Calculated properties

Ac4AlTe3 (Pm-3m) / r2SCAN+rVV10 / absorption of a small sphere in water (400 to 700 nm): 24 μm²/μm³ / absorption of a small sphere in water (700 to 1350 nm): 12 μm²/μm³
NbAgZn6 (P4/mmm) / r2SCAN / states at the Fermi level per eV per atom of its element (Nb 4d): 1.10 / states at the Fermi level per eV per atom of its element (Ag 4d): 0.079 / states at the Fermi level per eV per atom of its element (Zn 3d): 0.012
NdCl3·6H2O (P2/c) / HSE06 (remark: 4f levels left out) / theoretical least direct gap: 7.04 eV
Ba2CaPd4Bi3 (P-4m2) / r2SCAN+rVV10 / plasma frequency: 3.06 eV / rms Fermi velocity: 4.36 ×10⁵ m/s / resistivity times mean free path: 24.3 ×10⁻¹⁶ Ω m² / lowest plasma frequency: 2.19 eV / highest plasma frequency: 3.41 eV / resistivity times mean free path along best axis: 19.1 ×10⁻¹⁶ Ω m²
Sn2AsSe4 (Cc) / r2SCAN+rVV10 / states at Fermi level with spin-orbit coupling: 0.12 per eV per atom
EuAg4In8 (I4/mmm) / r2SCAN / bulk modulus: 60 GPa
NaGdTi2O6 (Pmn2_1) / r2SCAN / theoretical least direct gap: 2.92 eV
PdCrTiO6 (P4_2nm) / r2SCAN / bulk over shear modulus: 2.56 / longitudinal sound speed: 7.97 km/s / transverse sound speed: 4.04 km/s / mean sound speed: 4.53 km/s / Debye temperature: 623 K / minimum lattice thermal conductivity: 1.9 W/(m K)
CsSrAlSe3 (Cmcm) / r2SCAN / r2SCAN gap without the coupling: 2.21 eV
MgCo4Al8 (I4/mmm) / r2SCAN / absorption of a small sphere in water (400 to 700 nm): 15 μm²/μm³ / absorption of a small sphere in water (700 to 1350 nm): 6.4 μm²/μm³
Y2Ru2Zn (C2/c) / r2SCAN / mean Bader basin volume (Y): 16.0 Å³ / mean Bader basin volume (Ru): 24.9 Å³ / mean Bader basin volume (Zn): 18.2 Å³
Ag3Au3In2 (Pmmm) / r2SCAN (remark: metallic, and in good metals electrons carry most of the heat) / bulk over shear modulus: 5.10 / longitudinal sound speed: 3.24 km/s / transverse sound speed: 1.28 km/s / mean sound speed: 1.45 km/s / Debye temperature: 164 K / minimum lattice thermal conductivity: 0.46 W/(m K)
Ni2PtS4 (Imma) / HSE06 / theoretical band gap: 0.0 eV
Tl2CeF6 (Immm) / r2SCAN / distance to the next valence band: 0.09 eV
ZrAgSn (Pnma) / r2SCAN / mean Bader charge (Zr): 1.28 e / mean Bader charge (Ag): -0.66 e / mean Bader charge (Sn): -0.62 e
PtSnSe (Pca2_1) / r2SCAN / mean Bader charge (Pt): -0.59 e / mean Bader charge (Sn): 1.00 e / mean Bader charge (Se): -0.41 e